First-principles data

pentaniobium trisilicide (Nb5Si3) [#140]; r2SCAN meta-GGA; average Bader charge of Nb: 0.74 e; average Bader charge of Si: -1.24 e
Hf4VBi2 [#140]; r2SCAN meta-GGA; mean imaginary part of the interband dielectric function from 800 to 2500 nm: 20
Ni2SbTe [#57]; r2SCAN meta-GGA; enthalpy of formation: -0.20 eV atom⁻¹
Pd5Sb2Se2 [#12]; r2SCAN meta-GGA; DOS(E_F) (with SOC): 0.43 per eV per atom
BaBiAlO4 [#11]; r2SCAN meta-GGA; electron DOS effective mass: 2.3 m_0; conduction-band effective DOS at room temperature: 8.6e+19 cm^-3; energy offset of the second conduction band from the first: 0.05 eV; effective hole mass: 9.7 m_0; density of states effective mass of holes: 16 m_0; effective valence band density of states (300 K): 1.6e+21 cm^-3
CsCu2NiBr8 [#12]; r2SCAN+U+rVV10; saturation magnetisation μ_0M_s: 0.027 T; spin polarization at the Fermi level: -55 %
ScNiBC [#129]; r2SCAN meta-GGA; σ_abs/V for a small spherical nanoparticle in water at λ = 400–700 nm: 15 μm²/μm³; σ_abs/V for a small spherical nanoparticle in water at λ = 700–1350 nm: 5.4 μm²/μm³
HfNbAs [#62]; r2SCAN meta-GGA; interband contribution to ε_2 at 0.5 eV: 62; interband contribution to ε_2 at 0.75 eV: 40; interband contribution to ε_2 at 1 eV: 30; interband contribution to ε_2 at 1.25 eV: 26; interband contribution to ε_2 at 1.5 eV: 23; interband contribution to ε_2 at 2 eV: 23
Mg3Rh2Cu [P4/mmm]; r2SCAN meta-GGA; enthalpy of formation: -0.37 eV atom⁻¹
RhGeTe4 [#12]; r2SCAN+rVV10; average Bader charge of Rh: -0.17 e; average Bader charge of Ge: 0.36 e; average Bader charge of Te: -0.05 e
Au4In2BiSb [#139]; r2SCAN meta-GGA; elastic stiffness constant C11: 141 GPa; elastic stiffness constant C12: 39.9 GPa; elastic stiffness constant C13: 46.6 GPa; elastic stiffness constant C33: 143 GPa; elastic stiffness constant C44: 2.8 GPa; elastic stiffness constant C66: 0.7 GPa
NiPt5Ga2 [Pbam]; r2SCAN meta-GGA; average Bader charge of Ni: 0.39 e; average Bader charge of Pt: -0.46 e; average Bader charge of Ga: 0.96 e
LiPb2InBr6 [R3]; r2SCAN + SOC; valence-band spin splitting: 12 meV; valence-band spin-splitting strength α_v: 0.06 eV Å; spin splitting of the conduction band: 160 meV; coefficient α of the linear-in-k spin splitting in the conduction band: 1.1 eV Å
Ni2TiGa [#194]; r2SCAN meta-GGA; per-atom electron population of the occupied Ga(4p) states: 2.8; centre of gravity of the occupied Ga 4p states with respect to the Fermi energy: -3.52 eV
Ca2LaAgS4 [#10]; r2SCAN meta-GGA; electron DOS effective mass: 1.0 m_0; conduction-band effective DOS at room temperature: 2.7e+19 cm^-3; energy offset of the second conduction band from the first: 1.46 eV; effective hole mass: 1.4 m_0; density of states effective mass of holes: 4.4 m_0; effective valence band density of states (300 K): 2.3e+20 cm^-3
Sr2Pt6SiB [#166]; r2SCAN meta-GGA; unscreened free-carrier plasma energy ħω_p: 3.42 eV; smallest eigenvalue of the unscreened plasma frequency tensor: 2.90 eV; lowest plasmon frequency: 12.28 eV; plasmonic figure of merit −ε′/ε″ at 633 nm: 0.13; total solar absorptance of an opaque surface: 43 %; light transmittance τ_v of a 10 nm layer: 26 %
In2TeSe [#141]; r2SCAN+rVV10; per-atom electron population of the occupied In(5s) states: 1.4; centre of gravity of the occupied In 5s states with respect to the Fermi energy: -4.75 eV; per-atom electron population of the occupied In(5p) states: 1.5; per-atom electron population of the occupied Te(5s) states: 1.7; centre of gravity of the occupied Te 5s states with respect to the Fermi energy: -11.87 eV; per-atom electron population of the occupied Te(5p) states: 4.2
Co2PdTe4 [Fd-3m]; r2SCAN meta-GGA (remark: metallic, and in good metals electrons carry most of the heat); electron thermal conductivity k_e at room temperature (WF law): 15 W/mK; K/G: 2.87; longitudinal sound velocity: 4.07 km/s; sound velocity v_T (shear mode): 1.98 km/s; mean sound velocity v_m: 2.23 km/s; Debye temperature T_D: 236 K; minimal lattice thermal conductivity (k_min): 0.56 W/mK
Au2Sn3 [#194]; r2SCAN meta-GGA (remark: metallic, and in good metals electrons carry most of the heat); K/G: 4.79; longitudinal sound velocity: 3.13 km/s; sound velocity v_T (shear mode): 1.27 km/s; mean sound velocity v_m: 1.43 km/s; Debye temperature T_D: 147 K; minimal lattice thermal conductivity (k_min): 0.38 W/mK
ScNiIr2B [#123]; r2SCAN meta-GGA; interband contribution to ε_2 at 0.5 eV: 32; interband contribution to ε_2 at 0.75 eV: 38; interband contribution to ε_2 at 1 eV: 26; interband contribution to ε_2 at 1.25 eV: 25; interband contribution to ε_2 at 1.5 eV: 24; interband contribution to ε_2 at 2 eV: 25
vanadium ditelluride (VTe2) [#160]; r2SCAN+rVV10; DOS(E_F) (with SOC): 0.11 per eV per atom
rocksalt vanadium carbide [#225]; r2SCAN meta-GGA; interband contribution to ε_2 at 0.5 eV: 7.8; interband contribution to ε_2 at 0.75 eV: 7.2; interband contribution to ε_2 at 1 eV: 6.5; interband contribution to ε_2 at 1.25 eV: 10; interband contribution to ε_2 at 1.5 eV: 15; interband contribution to ε_2 at 2 eV: 21
Y2Al2Sn [#65]; r2SCAN meta-GGA; ρ × λ (worst axis): 32.7 ×10⁻¹⁶ Ω m²
BaPt2Al3 [#63]; r2SCAN meta-GGA; elastic stiffness constant C11: 139 GPa; elastic stiffness constant C12: 88.0 GPa; elastic stiffness constant C13: 43.5 GPa; elastic stiffness constant C22: 175 GPa; elastic stiffness constant C23: 66.7 GPa; elastic stiffness constant C33: 264 GPa